Simulation summary

formula	symmetry	method	E_form [eV per atom]
Y2Zr4C3N3	P21/m	r2SCAN	-1.46